Calculated properties

With r²SCAN+rVV10, we obtain for Bi adatom on free-standing O-doped 1H-WSe₂ monolayer (one upper-face Se replaced by O) (activated state for permeation through the membrane) a closest Bi–O distance of 2.50 Å.